Simulation summary

GaN, (V$_{\mathrm{Ga}}$ + In$_{\mathrm{Ga}}$) complex, charge -1, spin 1, about Cs symmetry, nucleus: Ga with 4 N at 1.92 to 1.95 Å, 1.93 Å from the atom with the most spin, mean of 2 alike by PBEsol on HSE06 geometries (remark: the sign means little, as η is near 1) -> ⁶⁹Ga quadrupole coupling constant -9.63 MHz